* PtTaGe in P4/nmm, at 2 GPa: PBEsol density of states within about 0.2 eV of the Fermi level 0.668 states/eV per atom
* PdCo in Pmmn, +0.75% biaxial strain in the (010) plane: PBEsol net moment 1.06 μB per atom [expt.: unstrained PdCo (phase not stated): saturation moment per atom 1.16 μB]